Simulation summary

crystal & symmetry & case & functional & remark & result \\
\hline
cinnabar-type mercury selenide & - & conduction electrons & HSE06 with spin–orbit coupling & - & thermopower S with 1e+18 carriers/cm³ at 600 K -475 uV/K; thermopower S with 1e+19 carriers/cm³ at 600 K -279 uV/K; thermopower S with 1e+20 carriers/cm³ at 600 K -102 uV/K \\
Ag2HgSnSe2S2 & C2 & electrons & r2SCAN with spin–orbit coupling & The undoped crystal's own electrons and holes change the coefficient by 10 μV/K or more up to 10¹⁸ per cm³ at 600 K and up to 10¹⁹ at 900 K, and the second set's often at heavier doping and lower temperature too. Those values hang on the gap, and on giving electrons and holes the same relaxation time. r2SCAN usually makes a gap too narrow. HSE06 gives these bands a gap of 0.74 eV & thermopower S with 1e+18 carriers/cm³ at 600 K -150 uV/K; thermopower S with 1e+19 carriers/cm³ at 600 K -117 uV/K; thermopower S with 1e+20 carriers/cm³ at 600 K -48 uV/K \\
Ca$_2$Ga$_2$SiO$_6$(OH)$_2$ & #121 & hole transport & r2SCAN with spin–orbit coupling & The holes are so heavy that they may hop rather than move in bands, which the calculation assumes & thermopower S with 1e+18 carriers/cm³ at 600 K 823 uV/K; thermopower S with 1e+19 carriers/cm³ at 600 K 625 uV/K; thermopower S with 1e+20 carriers/cm³ at 600 K 426 uV/K; thermopower S with 1e+21 carriers/cm³ at 600 K 225 uV/K \\
CaPd$_3$Ti$_4$O$_{12}$ & #204 & hole transport & HSE06 with spin–orbit coupling & The holes are so heavy that they may hop rather than move in bands, which the calculation assumes & thermopower S with 1e+18 carriers/cm³ at 600 K 827 uV/K; thermopower S with 1e+19 carriers/cm³ at 600 K 629 uV/K; thermopower S with 1e+20 carriers/cm³ at 600 K 430 uV/K; thermopower S with 1e+21 carriers/cm³ at 600 K 234 uV/K \\